DFT results

| Crystal | Symmetry | Case | Theory | Remark | Result |
|---|---|---|---|---|---|
| H2O_ads + O_ads → 2 OH_ads on the (110) surface of tungsten | - | - | harmonic transition-state theory on rev-vdW-DF2 | this method missed its lab check on barriers; a lower minimum lies just before the saddle | log10 of the forward rate constant in s⁻¹ at 200 °C, per site at unit coverages 9.1; log10 of the forward rate constant in s⁻¹ at 300 °C, per site at unit coverages 9.6; log10 of the forward rate constant in s⁻¹ at 400 °C, per site at unit coverages 9.9 |
| TiO2:Al (rutile, 2 Al_Ti + 1 V_O in 8 f.u.) | - | lowest arrangement found, (110) film clamped to the lattice of RuO2, space group Cm, the ideal rutile cell's axes a ≤ b | DFT (PBEsol) | not checked against measurements | lattice parameter a 4.471 Å; cell parameter along the b axis 4.471 Å; lattice parameter c 3.094 Å; cell volume divided by the number of formula units 30.90 Å3; maximum deviation of the cell angles from 90° 2.0 deg |
| orthorhombic (Pca2_1) Hf0.5Zr0.5O2(001) ferroelectric capacitor with Mo(110) electrodes at zero bias | - | 8 cation planes thick, ordered alloy, bcc Mo strained to fit the film, abrupt single-domain model, polarization counted from cubic fluorite, with Al in place of all the outermost cations and 1/2 O removed for each outermost cation at its top interface, polarized toward the top interface | LDA on r²SCAN+rVV10 geometries | not checked against measurements | ΔΦ_Bn (top interface, vs. stoichiometric interface) -0.40 eV |
| AlN(10-10), initially unterminated, after 4.3 N/nm² were exchanged for 3 Br each | - | 0.93 nm² cell | HSE06//r²SCAN+rVV10 | a rebuilt layer, which a real surface needn't reach | E_v of the slab's upper half relative to E_vac -8.19 eV; lowest empty level of the top half of the slab, measured from vacuum -3.73 eV |
| amorphous Al2O3 with 7.2×10¹⁴ F atoms/cm² | - | reaction Al* + F* + SiH4(g) → AlH* + SiH3F(g) at a top Al atom (originally bonded to 2 O and 2 F), 1.11 nm² cell | RPBE//r²SCAN+rVV10 | not checked against measurements; one patch of a glass that a learned potential made; the surface is metastable, as it has a lower form | reaction energy of the ligand uptake step 0.60 eV |
| gas-phase dissociation B(OEt)2 → B(OEt) + OEt | - | - | ωB97M-V//ωB97X-D3(BJ) | not checked against measurements; a structure keeps a stray imaginary mode | bond dissociation energy D_0 3.40 eV |
| amorphous In-Ga oxide (In:Ga = 1:1) | - | defect-free | LAK on r²SCAN geometries | such values missed their lab check; a learned potential made the glass | mean absolute ¹⁷O quadrupolar coupling constant C_Q averaged over 4 quenched samples 3.92 MHz; mean absolute ¹⁷O quadrupolar coupling constant C_Q (minimum of 4 quenched samples) 3.77 MHz; mean absolute ¹⁷O quadrupolar coupling constant C_Q (maximum of 4 quenched samples) 4.12 MHz; scatter (1σ) of the mean size of the quadrupole coupling C_Q of ¹⁷O (over 4 quenched samples) 0.15 MHz; mean size of the quadrupole coupling C_Q of ⁷¹Ga (mean over 4 quenched samples) 16.3 MHz; mean size of the quadrupole coupling C_Q of ⁷¹Ga (lowest of 4 quenched samples) 15.3 MHz |
| a C dangling bond (backed by three Si) near the interface of SiO2 on 4H-SiC(1-100) | - | 0.2 Å into the 4H-SiC from interface 1, total charge 0, reaction: C• + H2 → C-H + H | RPBE | one path at one site in one model; the same calculation in HSE06 missed its lab check | forward activation energy 0.61 eV; reverse barrier 0.44 eV; reaction energy (negative = exothermic) 0.17 eV |
| SiO2 on Si(001) (model 2) | - | Si dangling bond (backed by three Si, a model of the Pb1 centre) near the interface, 1.1 Å into the Si from interface 2, total charge -1, reaction: Si-H + H in a bond of the channel → bare Si + H2 | DFT (r2SCAN) | one path at one site in one model; the bonds that change differ from those named; only H's modes are counted; the same calculation in HSE06 missed its lab check | zero-point energy contribution to the forward reaction barrier for hydrogen (¹H) -0.116 eV; zero-point energy correction to the forward activation energy, with deuterium -0.082 eV; ZPE(transition state) − ZPE(final state) for hydrogen -0.097 eV; zero-point energy correction to the reverse barrier for deuterium -0.069 eV; reaction ZPE change, products minus reactants, with ¹H -0.019 eV; ZPE correction to the reaction energy (D) -0.013 eV |
| amorphous Ga-Zn oxide (Ga:Zn = 2:1) | - | O atom (bonded to 3 Ga; 2.58 Å from the defect) at an O vacancy holding two H (charge +2; as one H on metal and a hydroxyl; the missing O was bonded to 3 Ga; nearest metals Ga at 1.6 Å, Ga at 2.0 Å, Ga at 2.7 Å, Ga at 3.4 Å and Ga at 3.4 Å) | LAK on r²SCAN geometries | such values missed their lab check; a learned potential made the glass; includes a lasting rearrangement of the glass | ¹⁷O C_Q 5.33 MHz |
| gas-phase electron-impact dissociative ionization e + InH2I → InH2⁺ + I + 2e | - | - | PBE0-D3(BJ)//ωB97X-D3(BJ) | not checked against measurements | thermodynamic threshold (T = 0 K) 9.77 eV |
| gaseous RuCp(CO)2⁻ | - | singlet, anion of: dicarbonyl(cyclopentadienyl)ruthenium | ωB97X-D3(BJ) | - | net atomic charge of ruthenium in the Hirshfeld scheme 0.12 e; Hirshfeld (stockholder) charge of coordinated cyclopentadienyl -0.46 e; net Hirshfeld charge of each carbonyl (CO) ligand -0.33 e |
| HCOOH adsorbed on bare C54-TiSi2(001) | - | coverage 0.64 per nm², intact | r²SCAN+rVV10 | not checked against measurements; the thin slab distorts; the surface is metastable, as it has a lower form | E_ads (negative for stable adsorption) -2.26 eV |
| the gas-phase reaction InMe2(vinyl) → InMe2 + vinyl | - | - | r²SCAN-D4//PBE0-D3(BJ) | not checked against measurements | BDE_298 271.2 kJ mol⁻¹ |
| β-Ga2O3 | C2/m | Li on Ga's site next to interstitial H, charge -1, at a 4-fold site of Ga, Cs symmetry, local vibrational mode: the highest of 2, mainly a stretch of O-H | DFT (r2SCAN) | - | H→D isotope shift of the defect's harmonic vibrational frequency -998.5 cm-1; H/D wavenumber ratio in the harmonic approximation on deuteration of the defect 1.374; harmonic isotopic shift on replacing ¹⁶O with ¹⁸O at a site 0.97 Å from the defect's H -11.8 cm-1 |
| NH_S in free-standing monolayer 1T-HfS2 | - | - | r²SCAN+rVV10 | - | q at E_F = E_VBM + E_g/2 0.00 e |